{"compound": "the transition state of the gas-phase abstraction Ni(EtCp)2 + CH3 → Ni(cyclo[C(CH2CH2)CHCHCHCH])(EtCp) + CH4", "system": "doublet path", "method": "ωB97X-D3(BJ)", "remark": "spin-contaminated", "magnitude of the imaginary vibrational frequency [cm^-1]": 1826, "q_Hirshfeld (first reactant fragment) [e]": 0.03, "α minus β electron population on the first reactant's atoms": 1.49}
{"compound": "nitrided SiO2 film on the polar 4H-SiC surfaces", "system": "Si atom (bonded to 3 O at 1.65 to 1.66 Å and 1 Si at 2.58 Å; 1.6 Å from the defect's centre; 5.2 Å into the amorphous SiO2 from the interface at the Si face (0001) of 4H-SiC) at an O vacancy (charge 0; 3.9 Å into the amorphous SiO2 from the interface at the Si face (0001) of 4H-SiC) in a stack", "method": "HSE06 ΔSCF", "remark": "atoms' shifts narrowly missed their lab check; one small model of the interface; the frozen core made Si's shifts 12% too large in test molecules; includes this model's interface dipole", "Si 2p binding energy minus its average over interior sites of the 4H-SiC without the defect [eV]": 2.17}
{"compound": "alpha-BeO", "system": "P atom occupying a Be lattice site (P(Be)), charge +1", "method": "DFT (PBEsol)", "remark": "from a small supercell, whose images affect the defect strongly; rough, as an atom is too loosely held to be harmonic", "radial force constant of the shortest P–O pair [eV/Å²]": 12.1, "radial force constant kr between P and each of the 2nd to 3rd closest neighbouring O atoms [eV/Å²]": 14.3, "k_stretch(P–O) for the 4th nearest O [eV/Å²]": 1.0}
{"compound": "amorphous 2:1:1 indium-gallium-zinc oxide", "system": "In atom (bonded to 6 O; 3.88 Å from the defect) at an O vacancy holding one H (charge -1; as H on metal; the missing O was bonded to 2 In and 1 Ga; nearest metals In at 2.0 Å, In at 2.1 Å, Ga at 2.1 Å, Zn at 2.7 Å and Zn at 3.2 Å)", "method": "LAK on r2SCAN geometries", "remark": "such values missed their lab check, which had only other elements; a learned potential made the glass; it may ionize in a larger cell; metals trap two of the electrons, and in HSE06 such forms are almost never as stable as charge +1", "¹¹⁵In quadrupolar coupling constant C_Q [MHz]": -196}
{"compound": "hexagonal La2O3", "space_group": "P-3m1", "system": "Ge on La's site next to interstitial O, in its lowest form at each charge", "method": "DD-r2SCAN", "remark": "the supercell may bias an open shell's anisotropy; not checked against measurements", "slope of defect formation energy vs. (001) biaxial tensile strain, charge state +2, Fermi level at VBM [meV/%]": 196, "strain sensitivity of the defect formation energy under [100] uniaxial tensile stress, signed minimum over orientations (q = +2, Fermi level at VBM) [meV/%]": -29, "strain coefficient of the formation energy (tension positive) for uniaxial loading along [100] with free lateral relaxation, most positive over orientations, charge +2, Fermi level at EV [meV/%]": 85}
{"compound": "(101)-oriented α-cristobalite SiO2 with a single-silanol surface concentration of 4.9 × 10¹⁴ cm⁻²", "system": "Se atom (in C5H14OSbSeSi; bonded to Si and Sb) of the adsorbed product of the step O-Sb(OEt)2* + Se(SiMe3)2 → O-Sb(OEt)(Se(SiMe3))* + SiMe3(OEt) (earlier: Sb(OEt)3 binds at O-H and loses OEt as EtOH), coverage 0.61 per nm²", "method": "r2SCAN ΔSCF on r2SCAN+rVV10 geometries", "remark": "not checked against measurements; the product may have lower forms", "initial-state part of the Se 3d5/2 shift (relative to Se bonded to 2 Si in gaseous Se(SiMe3)2) [eV]": 0.83}
{"compound": "clean (11-20) surface of InN", "system": "reaction Ga(C2H5)3(g) → Ga(C2H5)2* + C2H5* (dissociative adsorption; Ga(C2H5)2 goes to the N atom and C2H5 to the In atom) at two bonded surface atoms (bare In and bare N), 1.40 nm² cell", "method": "RPBE//r2SCAN+rVV10", "remark": "not checked against measurements", "E_ads before reaction (negative = bound) [eV]": -0.34, "energy of the product relative to the separated reactants [eV]": -0.57}
{"compound": "gaseous Ge(SiH3)3", "system": "name: tris(silyl)germanium", "method": "binary-encounter-Bethe (BEB) theory on Hartree-Fock orbitals with an ωB97M-V threshold", "remark": "this method missed its lab check", "σ_max (total electron-impact ionization) [Å²]": 17.1}
{"compound": "monoclinic HfO2(010) between TiN(001) electrodes with 7.5 more O per nm²", "system": "added Ti atom (bonded to 6 O at 1.92 to 2.05 Å; 2.9 Å into the monoclinic HfO2(010) from the electrode's outer plane) at Ti on Hf's site (2.9 Å into the monoclinic HfO2(010) from the electrode's outer plane) in a stack", "method": "LAK ΔSCF on r2SCAN geometries", "remark": "atoms' shifts narrowly missed their lab check; one small model of the interface; a final state screened by an electron from the metal, up to 1 eV under the poorly screened one", "Ti 2p3/2 core-electron binding energy (CEBE) from the Fermi level, with one-line calibration to experiment [eV]": 456.91, "Ti 2p core-level shift (CLS) referenced to the mean binding energy within the electrode in the absence of the defect [eV]": 1.89}
{"compound": "NbSi2", "space_group": "P6_222", "system": "Ru diffusing by the vacancy mechanism, on Nb's site, paired with a vacancy of Nb, rich limits set by the pure elements or spontaneous vacancies, ignoring other compounds", "method": "r2SCAN meta-GGA", "remark": "this method missed its lab check; an upper bound; diffusion in real samples may be far faster", "Nb-rich activation energy for diffusion via equilibrium vacancies [eV]": 8.76, "Si-rich activation energy for diffusion via equilibrium vacancies [eV]": 7.15}
{"compound": "SiH2F2(ads) on Ti5Si3(0001) with Si/Ti termination", "method": "detailed balance with unit sticking on rev-vdW-DF2", "remark": "this method missed its lab check on binding energies; the program warned about an electronic state", "log10 k_des (s⁻¹) at 200 °C": -7.1, "log10 k_des (s⁻¹) at 300 °C": -2.9, "log10 k_des (s⁻¹) at 400 °C": 0.1}
{"compound": "aqueous conversion of [Zr(C4H5NO4)(OH)2(H2O)2] (distorted pentagonal bipyramidal, singlet, ligand bound by 1 amine N and 2 carboxyl O) to [Zr(C4H6NO4)(OH)3(H2O)2] (octahedral, singlet, ligand bound by 1 carboxyl O, protonated at amine N)", "system": "balanced by liquid water; ligand, in any protonation state: L-aspartate", "method": "ωB97M-V/SMD//B3LYP-D4 with no outer waters", "remark": "not checked against measurements", "change in standard Gibbs free energy at 25 °C [kJ mol⁻¹]": 17.9}
{"compound": "amorphous Ga-Zn-O with Ga:Zn = 2:1", "system": "Ga atom (with a share of the trapped electrons; neighbours O at 1.89, 1.90 and 2.06 Å; nearest metal Ga at 2.43 Å; 1.8 Å from the defect) at an O vacancy (charge 0; the missing O was bonded to 3 Ga; nearest metals Ga at 1.3 Å, Ga at 1.8 Å, Ga at 2.9 Å, Zn at 3.4 Å and Ga at 3.5 Å)", "method": "r2SCAN ΔSCF", "remark": "not checked against measurements; a learned potential made the glass; includes a lasting rearrangement of the glass", "Ga 2p core-level binding energy shift relative to the Ga average in the defect-free film [eV]": -0.46}
{"compound": "Si2Zr", "space_group": "Cmcm", "system": "interstitial F atom (F(i)), most stable site, F next to 1 Si and 1 Zr, F taken from F2 gas", "method": "r2SCAN+rVV10 on rescaled r2SCAN geometries", "remark": "not checked against measurements", "energy of solution ΔE_sol (ZPE not included) [eV]": -0.97, "dissolution energy with r2SCAN zero-point correction [eV]": -0.93}
{"compound": "Ni2Si", "space_group": "Pnma", "system": "interstitial B atom (B(i)), another low site, B next to 6 Ni and 3 Si, 1.30 Å from the nearest ideal Si site", "method": "r2SCAN meta-GGA", "remark": "not checked against measurements", "ΔE without ZPE vs. the lowest-energy r2SCAN site (B next to 5 Ni and 3 Si) [eV]": 0.08}
{"compound": "amorphous In-Ga-O with In:Ga = 1:2", "system": "O atom (neighbours Ga at 1.83 Å (which has 5 O), Ga at 1.93 Å (5 O), In at 2.16 Å (6 O)), defect-free, quenched sample 6, 1 eV broadening, energy scale calibrated to ZnO's measured peak", "method": "r2SCAN with a full core hole", "remark": "not checked against measurements; a learned potential made the glass", "oxygen K-edge photoabsorption cross section at peak 1 of 4 [Mb]": 1.10, "peak absorption cross section at the oxygen K edge (2nd peak out of 4) [Mb]": 1.02, "absolute height of the 3rd of 4 oxygen K-edge absorption peaks [Mb]": 0.80, "absolute height of the 4th of 4 oxygen K-edge XAS peaks [Mb]": 0.44}
{"compound": "Fe_Ti–V_O defect dipole at a (110) 180° ferroelectric domain wall in tetragonal PbTiO3", "system": "with a and b clamped to SrTiO3, charge +1, defect at (0.5, 0.5, 0.5) and (0.5, 0.5, 0) of the non-polar parent's cell, one defect per 91 Å² of wall", "method": "LDA on r2SCAN+rVV10 geometries", "remark": "not checked against measurements; the wall slides freely from some places; uncorrected for its images' field, which can attract the wall", "defect–domain-wall binding energy (positive = attractive) [eV]": 0.185}
{"compound": "transition state for the gas-phase ligand-exchange reaction Al(CH3)2Cl + SiCl(CH3)3 → Al(CH3)Cl2 + Si(CH3)4", "system": "singlet path", "method": "ωB97X-D3(BJ)", "Al···C separation in the bond undergoing cleavage [Å]": 2.02, "Al-C Mayer bond order (breaking bond)": 0.78, "Si···Cl separation in the bond undergoing cleavage [Å]": 2.55, "Si-Cl Mayer bond order (breaking bond)": 0.44, "interatomic distance R(Al-Cl) of the incipient bond [Å]": 2.22, "MBO(Al···Cl) for the bond being formed": 0.74}
{"compound": "bare TiN(100) slab", "system": "one impact of a neutral 25 eV O atom, incident along the normal, aimed at a point 0.1 Å from the highest Ti atom, on a line that passes 0.10 Å from Ti 0.2 Å below the top and 0.10 Å from N 2.2 Å below the top, slab at 0 K, depths below the host's highest atom, negative above it", "method": "r2SCAN molecular dynamics", "remark": "the pseudopotentials make the closest collision's repulsion too high; one trajectory, not a mean", "ΔE_pot(t = 0.5 fs) [eV]": -0.34, "ΔE_pot(t = 4.1 fs) [eV]": -1.48, "ΔE_pot(t = 7.6 fs) [eV]": -3.65, "ΔE_pot(t = 11 fs) [eV]": 2.47, "ΔE_pot(t = 13 fs) [eV]": 20.13, "ΔE_pot(t = 18.4 fs) [eV]": -1.72}
{"compound": "GaN", "space_group": "P6_3mc", "system": "interstitial Be at the ⟨a+c⟩ mixed TD, Burgers vector 1/3⟨11-23⟩, line along [0001], glide plane (1-100), lowest core structure found, one defect per 10.4 Å of line", "method": "HSE06 on r2SCAN geometries", "remark": "the same calculation in r2SCAN missed its lab check in Si; may not be converged with the cell's size; the clean core glided as it trapped holes", "Eb to the dislocation (Eb > 0 attractive), EF − E_VBM = 1 eV [eV]": 3.64, "Eb to the dislocation (Eb > 0 attractive), EF − E_VBM = 2.79 eV [eV]": 5.99}
{"compound": "bare NiSi (010) substrate (Pnma axes, b < a, c)", "system": "I atom (bonded to Si) of intact adsorbed SiI4, coverage 0.89 per nm²", "method": "r2SCAN ΔSCF on r2SCAN+rVV10 geometries", "remark": "its lab check passed, but had no case like this; the thin slab distorts; the surface is metastable, as it has a lower form; partly dissociated, with a bond stretched by over 18%; at best metastable, as a reacted form is lower; a charge-transfer final state, so the main line may lie higher", "EB(I 3d5/2) (EF = 0, calibrated to one experimental line) [eV]": 619.72}
{"compound": "Br transfer from adsorbed SiBrI to the Mo/Si-terminated tetragonal MoSi2(110) surface to give SiI* and Br*", "method": "harmonic transition-state theory on optB88-vdW//rev-vdW-DF2", "remark": "the same calculation in rev-vdW-DF2 missed its lab check on barriers; no saddle, as the path falls straight to the products", "log10 kf(200 °C) in s⁻¹": 12.0, "log10 kf(300 °C) in s⁻¹": 12.0, "log10 kf(400 °C) in s⁻¹": 12.1, "lg(k_rev/s⁻¹) at 300 °C, site-normalised, unit coverages": 10.4}
{"compound": "Mn on Pt's site in free-standing monolayer 1T-PtSe2", "method": "dielectric-dependent range-separated hybrid r2SCAN", "remark": "depends on the cell's size; a charge is only barely stable; such values missed their lab check", "transition level ε(+1/0) measured from the VBM [eV]": 0.12, "transition level ε(+1/0) measured down from the CBM [eV]": 2.35, "vacuum-referenced (+1/0) charge transition level [eV]": -6.32}
{"compound": "rearranged form of amorphous Al2O3 with F, after replacing 3.6 O per nm² by 2 F each", "system": "removal of one surface atom as AlF3(g), 1.11 nm² cell", "method": "HSE06//r2SCAN+rVV10", "remark": "not checked against measurements; a rebuilt layer, which a real surface needn't reach; an upper bound; one patch of a glass that a learned potential made", "E_removal (easiest site found, any ligands from the surface) [eV]": 4.61}
{"compound": "wurtzite AlN", "system": "pair made of a Ti atom occupying an Al lattice site and a Zr atom occupying an Al lattice site (Ti(Al)–Zr(Al)), charge +1, spin 1/2, about Cs symmetry, nucleus: N with 3 Al at 1.88 to 1.93 Å, 1 Ti at 2.05 Å and 1 Zr at 2.87 Å, 2.05 Å from the atom with the most spin", "method": "HSE06 hybrid DFT", "¹⁴N isotropic hyperfine coupling constant [MHz]": -2.52, "¹⁴N dipolar HFCC A_dip (A∥ = A_iso + 2A_dip) [MHz]": 1.87, "¹⁴N quadrupole coupling constant e²qQ/h [MHz]": -0.66, "η": 0.34, "net spin within the atom's Voronoi cell [electrons]": 0.040, "net s-electron spin within the atom's projector augmented-wave sphere [electrons]": -0.001}
{"compound": "zinc blende CdS", "system": "interstitial Ag atom (Ag(i))", "method": "DD-RSH-CAM", "dNN(Ag–S) at q = +1 [Å]": 2.57}
{"compound": "gas-phase dissociation Te(NEtMe)2 → Te(NEtMe) + NEtMe", "method": "CCSD(T)//ωB97X-D3(BJ)", "remark": "not checked against measurements", "bond dissociation energy D_0 [eV]": 1.83}
{"compound": "zinc blende GeSi", "space_group": "F-43m", "system": "Au atom occupying a Si lattice site (Au(Si)), an ordered alloy, charge +1, spin 1, about C1 symmetry, nucleus: Si with 4 Ge at 2.38 to 2.41 Å, 3.96 Å from the atom with the most spin, mean of 2 alike", "method": "DD-PBE0 on HSE06 geometries", "remark": "the ground state is unsure", "net spin within the atom's Voronoi cell [electrons]": 0.039}
{"compound": "Si–P rupture in Si(OH)3–PH2 by HF2⁻ in aqueous medium (cluster model, Si:P)", "system": "3 further explicit waters, etchant at 1 mol/L, associative path", "method": "ωB97M-V/C-PCM//B3LYP-D4", "remark": "this method missed its lab check", "G_rel of the reactant complex (RC) at 25 °C, with the infinitely separated reactants set to zero [kJ mol⁻¹]": 7.7, "ΔG_TS1 relative to the sum of the isolated reactants (Si–F bond making, T = 25 °C) [kJ mol⁻¹]": 44.9, "free energy of intermediate 1 (adduct) at 25 °C with respect to the separated reactants [kJ mol⁻¹]": 31.0, "ΔG_TS2 relative to the free reactants (Si-P breaking, T = 25 °C) [kJ mol⁻¹]": 40.8, "Gibbs free energy change at 25 °C from the separated reactants to the second intermediate, with the bond broken and a new group bonded to the central atom [kJ mol⁻¹]": 18.9, "G(TS3, H transfer) − G(isolated reactants) at 25 °C [kJ mol⁻¹]": 27.0}
{"compound": "InP(110) + 10.9 H/nm² (adsorbed on the bare surface)", "system": "reaction 1/2 H2(g) → H(surface), 1.47 nm² cell", "method": "HSE06//r2SCAN+rVV10", "remark": "r2SCAN+rVV10 missed its lab check on metals; a rebuilt layer, which a real surface needn't reach", "mean ΔE_rxn from zero up to this coverage [eV]": -0.10, "mean reaction energy between 8.2 nm⁻² and this coverage [eV]": 0.31}
{"compound": "Zn-segregated Cu(111)/3C-SiC(-1-1-1) coincidence interface, C-terminated", "system": "substituting on the most compressed Cu site, one solute atom per 0.72 nm², matched at 13:9 surface cells, rotated by 13.9°, SiC strained by -1.4% and -1.4%", "method": "r2SCAN meta-GGA", "remark": "not checked against measurements; an idealized interface, with no sites tried inside the SiC", "impurity segregation energy with respect to the substitutional position in bulk Cu (negative = attractive) [eV]": -0.07}
{"compound": "diamond cubic Si", "space_group": "Fd-3m", "system": "Al on Si's site next to Pt on Si's site, net spin 1 μB at charge 0 and 0 μB at charge -1", "method": "DD-r2SCAN + one-dimensional multiphonon theory with HSE06 coupling", "remark": "the spin is unsure; from an extrapolated curve; other routes probably dominate; such values missed their lab check badly, and real capture can be far faster", "electron-capture cross section of the 0 charge state at 300 K, direct multiphonon process [cm²]": 6.6e-18}